Computed values

Formula & Case & Functional & Boron-11 quadrupole coupling constant (QCC) [MHz] & Spin-up minus spin-down electron count in the atom's Voronoi cell [electrons] \\
\hline
hexagonal boron nitride & defect pair of a C-for-N substitution and a C-for-N substitution (C$_{\mathrm{N}}$–C$_{\mathrm{N}}$), at the measured lattice, charge -1, spin 1/2, about C2v symmetry, nucleus: B with 1 N at 1.47 Å and 2 C at 1.48 Å, 1.48 Å from the atom with the most spin & r2SCAN on HSE06 geometries & 4.07 & -0.037 \\
aluminium nitride (AlN) & defect pair of an Y-for-Al substitution and a B-for-Al substitution (Y$_{\mathrm{Al}}$–B$_{\mathrm{Al}}$), charge +1, spin 1/2, about Cs symmetry, nucleus: B with 3 N at 1.46 to 1.53 Å, part of the defect, 2.82 Å from the atom with the most spin & r2SCAN on HSE06 geometries & 3.54 & -0.002 \\